Relaxed structures from a DFT study of N2H4 adsorbed on Si(111), with one Cl on each top Si atom

They can include metastable forms and reference structures, such as a clean host or a free molecule. Learned potentials proposed many of the starting structures, and made any amorphous part.

A slab (Cl9H13N2Si54), relaxed in r2SCAN+rVV10 with the first 27 atoms held:
78
Lattice="11.531 0 0 -5.7655 9.9862 0 0 0 28" pbc="T T F"
H 1.921 1.11 5
H 5.765 1.11 5
H 9.609 1.11 5
H 0 4.439 5
H 3.843 4.439 5
H 7.687 4.439 5
H -1.922 7.767 5
H 1.921 7.767 5
H 5.765 7.767 5
Si 1.922 1.11 6.495
Si 5.766 1.11 6.495
Si 9.609 1.11 6.495
Si 0 4.438 6.495
Si 3.844 4.438 6.495
Si 7.687 4.438 6.495
Si -1.922 7.767 6.495
Si 1.922 7.767 6.495
Si 5.766 7.767 6.495
Si 0 0 7.28
Si 3.844 0 7.28
Si 7.687 0 7.28
Si -1.922 3.329 7.28
Si 1.922 3.329 7.28
Si 5.766 3.329 7.28
Si -3.844 6.657 7.28
Si 0 6.657 7.28
Si 3.844 6.657 7.28
Si 0 0 9.628
Si 7.687 0 9.628
Si -1.921 3.328 9.629
Si 1.922 3.328 9.629
Si 5.766 3.329 9.628
Si -3.844 6.657 9.629
Si 0 6.657 9.629
Si 3.844 6.657 9.628
Si -1.921 9.985 9.628
Si 0.001 2.218 10.416
Si 3.845 2.217 10.413
Si 7.688 2.218 10.415
Si -1.921 5.547 10.415
Si 1.922 5.547 10.414
Si 5.766 5.547 10.416
Si -3.842 8.876 10.414
Si 0.001 8.875 10.418
Si 3.844 8.877 10.413
Si 0.001 2.218 12.771
Si 3.845 2.215 12.768
Si 7.689 2.217 12.77
Si -1.92 5.548 12.771
Si 1.921 5.548 12.769
Si 5.768 5.55 12.772
Si -3.841 8.877 12.768
Si 0.002 8.875 12.774
Si 3.846 8.877 12.766
Si 1.923 1.108 13.542
Si 5.768 1.109 13.542
Si 9.611 1.107 13.544
Si 0.001 4.436 13.542
Si 3.844 4.436 13.529
Si 7.689 4.436 13.538
Si -1.921 7.766 13.543
Si 1.927 7.766 13.542
Si 5.768 7.771 13.539
Cl 1.923 1.105 15.602
Cl 5.767 1.111 15.604
Cl 9.611 1.104 15.603
Cl 0.001 4.437 15.604
Cl 3.829 4.416 15.598
Cl 7.693 4.429 15.603
Cl -1.927 7.763 15.605
Cl 1.932 7.765 15.606
Cl 5.746 7.785 15.598
H 4.028 6.412 17.56
H 5.519 4.788 17.894
H 6.49 6.097 17.87
N 5.737 5.653 18.38
N 4.626 6.56 18.368
H 4.078 6.371 19.198

A slab (Cl9H13N2Si54), relaxed in r2SCAN+rVV10 with the first 27 atoms held:
78
Lattice="11.531 0 0 -5.7655 9.9862 0 0 0 28" pbc="T T F"
H 1.921 1.11 5
H 5.765 1.11 5
H 9.609 1.11 5
H 0 4.439 5
H 3.843 4.439 5
H 7.687 4.439 5
H -1.922 7.767 5
H 1.921 7.767 5
H 5.765 7.767 5
Si 1.922 1.11 6.495
Si 5.766 1.11 6.495
Si 9.609 1.11 6.495
Si 0 4.438 6.495
Si 3.844 4.438 6.495
Si 7.687 4.438 6.495
Si -1.922 7.767 6.495
Si 1.922 7.767 6.495
Si 5.766 7.767 6.495
Si 0 0 7.28
Si 3.844 0 7.28
Si 7.687 0 7.28
Si -1.922 3.329 7.28
Si 1.922 3.329 7.28
Si 5.766 3.329 7.28
Si -3.844 6.657 7.28
Si 0 6.657 7.28
Si 3.844 6.657 7.28
Si 0.001 -0.001 9.628
Si 3.844 0 9.628
Si 7.688 0 9.628
Si -1.922 3.328 9.628
Si 1.923 3.328 9.628
Si 5.766 3.329 9.629
Si -3.844 6.658 9.629
Si 0 6.657 9.628
Si 3.844 6.657 9.628
Si 0.001 2.218 10.413
Si 3.845 2.219 10.416
Si 7.688 2.219 10.416
Si -1.922 5.548 10.414
Si 1.923 5.547 10.415
Si 5.766 5.547 10.416
Si -3.843 8.876 10.416
Si 0 8.876 10.414
Si 3.845 8.876 10.413
Si 0.001 2.215 12.768
Si 3.845 2.218 12.771
Si 7.688 2.218 12.771
Si -1.923 5.547 12.769
Si 1.923 5.547 12.77
Si 5.767 5.548 12.772
Si -3.843 8.877 12.772
Si 0 8.878 12.769
Si 3.846 8.877 12.768
Si 1.923 1.109 13.544
Si 5.767 1.109 13.545
Si 9.61 1.109 13.542
Si 0 4.435 13.532
Si 3.845 4.437 13.541
Si 7.688 4.437 13.543
Si -1.92 7.766 13.54
Si 1.924 7.769 13.533
Si 5.767 7.766 13.543
Cl 1.923 1.114 15.604
Cl 5.768 1.103 15.604
Cl 9.613 1.108 15.602
Cl -0.012 4.429 15.598
Cl 3.848 4.433 15.605
Cl 7.69 4.438 15.604
Cl -1.921 7.771 15.604
Cl 1.937 7.771 15.598
Cl 5.767 7.766 15.604
H 0.084 6.767 17.45
H 1.817 5.384 17.478
N 1.6 5.78 18.389
N 0.332 6.449 18.382
H 2.306 6.478 18.589
H -0.364 5.771 18.666

A slab (Cl9H13N2Si54), relaxed in r2SCAN+rVV10 with the first 27 atoms held:
78
Lattice="11.531 0 0 -5.7655 9.9862 0 0 0 28" pbc="T T F"
H 1.921 1.11 5
H 5.765 1.11 5
H 9.609 1.11 5
H 0 4.439 5
H 3.843 4.439 5
H 7.687 4.439 5
H -1.922 7.767 5
H 1.921 7.767 5
H 5.765 7.767 5
Si 1.922 1.11 6.495
Si 5.766 1.11 6.495
Si 9.609 1.11 6.495
Si 0 4.438 6.495
Si 3.844 4.438 6.495
Si 7.687 4.438 6.495
Si -1.922 7.767 6.495
Si 1.922 7.767 6.495
Si 5.766 7.767 6.495
Si 0 0 7.28
Si 3.844 0 7.28
Si 7.687 0 7.28
Si -1.922 3.329 7.28
Si 1.922 3.329 7.28
Si 5.766 3.329 7.28
Si -3.844 6.657 7.28
Si 0 6.657 7.28
Si 3.844 6.657 7.28
Si 0.001 -0.001 9.629
Si 3.844 0 9.629
Si 7.688 -0.001 9.629
Si -1.921 3.328 9.629
Si 1.922 3.328 9.629
Si 5.766 3.329 9.629
Si -3.842 6.657 9.628
Si 0 6.656 9.628
Si 3.845 6.657 9.628
Si 0.001 2.218 10.415
Si 3.845 2.218 10.416
Si 7.688 2.219 10.415
Si -1.921 5.547 10.418
Si 1.923 5.547 10.415
Si 5.768 5.548 10.413
Si -3.842 8.875 10.415
Si 0.001 8.875 10.414
Si 3.845 8.876 10.416
Si 0 2.219 12.771
Si 3.843 2.222 12.772
Si 7.69 2.219 12.77
Si -1.921 5.546 12.774
Si 1.922 5.547 12.77
Si 5.765 5.548 12.766
Si -3.843 8.874 12.77
Si 0.001 8.873 12.768
Si 3.845 8.875 12.771
Si 1.923 1.107 13.537
Si 5.767 1.107 13.53
Si 9.611 1.107 13.542
Si 0.003 4.437 13.543
Si 3.845 4.441 13.542
Si 7.685 4.438 13.542
Si -1.921 7.766 13.542
Si 1.924 7.765 13.542
Si 5.767 7.765 13.543
Cl 1.918 1.097 15.603
Cl 5.774 1.088 15.599
Cl 9.611 1.109 15.604
Cl 0.014 4.432 15.605
Cl 7.684 4.436 15.606
Cl 3.887 4.454 15.6
Cl -1.919 7.766 15.604
Cl 1.927 7.76 15.603
Cl 5.769 7.762 15.603
H 3.292 2.6 17.663
H 5.736 3.029 17.677
H 4.273 1.398 18.16
N 5.019 3.288 18.35
N 3.95 2.335 18.385
H 5.444 3.299 19.268

A slab (Cl9H13N2Si54), relaxed in r2SCAN+rVV10 with the first 27 atoms held:
78
Lattice="11.531 0 0 -5.7655 9.9862 0 0 0 28" pbc="T T F"
H 1.921 1.11 5
H 5.765 1.11 5
H 9.609 1.11 5
H 0 4.439 5
H 3.843 4.439 5
H 7.687 4.439 5
H -1.922 7.767 5
H 1.921 7.767 5
H 5.765 7.767 5
Si 1.922 1.11 6.495
Si 5.766 1.11 6.495
Si 9.609 1.11 6.495
Si 0 4.438 6.495
Si 3.844 4.438 6.495
Si 7.687 4.438 6.495
Si -1.922 7.767 6.495
Si 1.922 7.767 6.495
Si 5.766 7.767 6.495
Si 0 0 7.28
Si 3.844 0 7.28
Si 7.687 0 7.28
Si -1.922 3.329 7.28
Si 1.922 3.329 7.28
Si 5.766 3.329 7.28
Si -3.844 6.657 7.28
Si 0 6.657 7.28
Si 3.844 6.657 7.28
Si 0.001 0 9.629
Si 3.844 0 9.628
Si 7.688 0 9.629
Si -1.921 3.329 9.629
Si 1.922 3.329 9.628
Si 5.766 3.329 9.629
Si -3.843 6.658 9.629
Si 0 6.657 9.627
Si 3.844 6.658 9.629
Si 0.001 2.219 10.417
Si 3.844 2.22 10.414
Si 7.689 2.219 10.416
Si -1.921 5.548 10.415
Si 1.922 5.548 10.413
Si 5.767 5.548 10.415
Si -3.843 8.877 10.417
Si 0.001 8.876 10.413
Si 3.845 8.877 10.416
Si 0.002 2.219 12.773
Si 3.847 2.217 12.769
Si 7.689 2.218 12.771
Si -1.92 5.55 12.771
Si 1.92 5.55 12.768
Si 5.768 5.55 12.77
Si -3.841 8.877 12.773
Si 0.001 8.875 12.767
Si 3.845 8.877 12.772
Si 1.926 1.111 13.544
Si 5.768 1.106 13.539
Si 9.611 1.11 13.544
Si 0.001 4.438 13.542
Si 3.844 4.439 13.53
Si 7.69 4.438 13.538
Si -1.919 7.768 13.545
Si 1.923 7.768 13.542
Si 5.768 7.769 13.543
Cl 1.934 1.111 15.607
Cl 5.746 1.091 15.599
Cl 9.607 1.111 15.605
Cl 0.002 4.439 15.603
Cl 7.692 4.443 15.602
Cl 3.827 4.455 15.599
Cl -1.918 7.768 15.604
Cl 1.921 7.77 15.602
Cl 5.768 7.765 15.605
H 4.063 2.484 17.555
H 6.518 2.769 17.922
H 5.569 4.093 17.896
N 4.636 2.346 18.383
N 5.76 3.235 18.406
H 4.067 2.564 19.191
